Calculated properties

When ZrTaCSn in P3m1 (P3m1 order with 17% unlike pairs) is calculated with MACE-MPA-0 (machine-learned potential), the volume is 16.9 Å3/atom. When Pt2Ge2TeSe in P21 (+2% uniaxial strain along [010]) is calculated with r²SCAN, the strain energy is 5.180 meV per atom and the σ (uniaxial, tension positive) is 4.255 GPa.